Simulation summary

With PBEsol, we obtain for a (111) film of PtNi3 (about 8 Å thick) a magnetization M of 0.65 μB/atom.
With PBEsol, we obtain for the (110) face of Ta2O5 (Cmmm) (7.4 Å thin film) an avg. NN distance rNN of 1.888 Å, a slab thickness between the outermost nuclei of 5.925 Å and a separation of the closest pair of atoms of 1.834 Å.
Calculations on HfRuTiN3 (Imm2) with PBEsol yield an a of 3.125 Å, a lattice constant b of 4.142 Å, a c-axis lattice parameter of 9.870 Å, a density of 9.605 g/cm3, an avg. NN distance rNN of 2.070 Å and a separation of the closest pair of atoms of 2.013 Å.
With LDA, we obtain for the (001) surface of C54 TiGe2 (Fddd) (13.2 Å film) (remark: doubtful: it includes the strain energy of another functional's geometry) a surface formation energy of 1.92 J/m².